Calculated properties

formula  case  method  remark  result
complex of one oxygen vacancy and 2 fluorine atoms near the a-HfO2/a-In2O3 interface  within non-crystalline HfO2, 2.0 Å from interface no. 1  r2SCAN  one site in one model; a lower state of another sort isn't counted; a lower structure may be missing; its depth differs with its charge; not checked against measurements  total binding energy with respect to 2 isolated F atoms (positive = stable), Fermi level at the middle of the a-In2O3 band gap 7.62 eV; energy released on binding 2 free F atoms, for EF = E_CBM of amorphous In2O3 8.74 eV
reaction SiH2Cl2* → SiH2Cl* + Cl* on Ni-terminated δ-Ni2Si(100) (axes b < a < c) precovered with 5.7 CO per nm²  supercell area of 1.05 nm²  rev-vdW-DF2  this method missed its lab check on clean surfaces' barriers; the layer rearranges into a higher form than its reference, and a lower one may exist; the barrier may be too high, as the path starts above the reactants' lowest state; the saddle has no imaginary mode on a rigid slab; the barrier may be too low, as DFT didn't follow the whole path  reverse reaction barrier with respect to separately adsorbed products 1.04 eV